Computed values

According to r2SCAN on HSE06 geometries, a Tc atom occupying a Ti lattice site in tetragonal TiSrO3 [I4/mcm, no. 140] (charge +2, spin 1/2, about C1 symmetry, nucleus: Tc with 6 O at 1.82 to 1.98 Å, part of the defect and with the most spin) (remark: transition-metal guests' couplings missed their lab check; some of the distortion may be the host's own; the orbital term is left out, and may be large) has a technetium-99 anisotropic hyperfine coupling b (A∥ = a + 2b) of -118 MHz.